Q: What does PBEsol+D3(BJ) give for orthorhombic CuKS2 (No. 63)?
A: The computed band gap is 0.66 eV.

Task: estimate the r2SCAN+D3(BJ)-ATM result for trigonal ordered Sc0.5In0.5N (No. 156).
Answer: volume per atom 14.8 Å³ per atom

Q: What does PBE+D3(BJ) give for a sheet of Sb2Te3 (R-3m) (3 layers)?
A: The cleavage energy Ecl is 0.48 J/m^2.

Q: What does MACE-MPA-0 (machine-learned potential) give for Sb substituting for Si (site 2 of 4) in Ir2PtNiSi4 (Pm) (1 in 16)?
A: The ΔE_sub is 1.44 eV.